[rev-vdW-DF2] MoO(C2H5)Cl3 on Mo(110) (remark: some starts fell apart, so it may be short-lived): net Bader charge on the adsorbate = -1.93 e, work function change on adsorption (one adsorbate per 1.12 nm²) = -0.34 eV, highest harmonic wavenumber of the adsorbate = 3008 cm-1